Simulation summary

ZnReF6 (P4/m) by DFT-r2SCAN → r2SCAN saturation magnetization μ_0M_s 0.00 T